Formula  Space group  System  Theory  Remark  Result  measured
ordered AlP0.75Sb0.25  #160  -  DFT-HSE06  -  calculated E_g 0.68 eV  -
ordered ZnAl1.5In0.5O4  #166  -  DFT-r2SCAN  -  atomic volume 10.2 Å^3/atom  -
WPdNi2Ge2  #99  -  DFT-r2SCAN  -  E_form -0.10 eV atom⁻¹  -
ScZr4TiSi4  #83  -  PET-OMat-S (machine-learned potential)  -  E_form -0.84 eV atom⁻¹  -
TiPdCu  #107  on the lattice of HfPdCu  HISS+SOC  -  calculated E_g 0.00 eV  -
ordered In0.5Ga0.5As0.75Sb0.25  #38  -  WC  -  E_form -0.18 eV atom⁻¹  -
IrPTe  P213  -  DFT-PBEsol  -  CBM effective mass 0.57 mₑ  -
Ta4W3  #191  -  DFT-r2SCAN  -  D(E) averaged from about 0.2 eV below to about 0.2 eV above E_F 0.769 states/eV per atom  -
ordered TaVW0.5Mo0.5  #99  -  DFT (LDA)  -  D(E) averaged from about 0.2 eV below to about 0.2 eV above E_F 1.010 states/eV per atom  -
Zn2TaN3  #36  -  DFT-r2SCAN  -  ε_s 12.1  -
TaNiSi4  #166  -  DFT-r2SCAN  -  elastic stiffness c33 352.8 GPa; elastic stiffness c44 102.3 GPa; ν_VRH 0.291; longitudinal acoustic velocity (polycrystalline average) 6.364 km/s; polycrystalline shear wave velocity 3.456 km/s; Debye temperature from elastic constants 468.4 K  -
Hf2RuCu  Fm-3m  -1.6% uniaxial strain along [110]  r2SCAN+SOC  -  atomic volume 16.8 Å^3/atom  -
Tl2Ga2AlAs5  #160  -  PET-OMAD-S (machine-learned potential)  -  elastic stiffness c44 22.96 GPa; ν_VRH 0.299; longitudinal acoustic velocity (polycrystalline average) 3.814 km/s; polycrystalline shear wave velocity 2.042 km/s; Debye temperature from elastic constants 230.2 K  -
MgSiO3  #161  at 6 GPa  DFT-r2SCAN  -  frequency of the lowest Γ-point optical mode (negative values denote imaginary frequencies) 292.8 cm-1; lattice thermal conductivity at 300 K, averaged over x, y and z 25.93 W/(m·K); phonon thermal conductivity κ_ph in the plane normal to c at 300 K 26.25 W/(m·K); c-axis lattice thermal conductivity at 300 K 25.29 W/(m·K); average lattice thermal conductivity of the isotopically pure crystal at 300 K 26.41 W/(m·K)  MgSiO3 (enstatite, Pbca) at ambient pressure: thermal conductivity 4.34 W/(m K) (293 K), thermal conductivity 4.47 W/(m K) (293 K)
ordered ZnSe0.25S0.5Te0.25  #8  -  DFT-HSE06  without LO-TO splitting  highest optical phonon frequency at Γ 295 cm-1  -
LaGa6  #123  -  HSEsol  -  atomic volume 19.8 Å^3/atom  -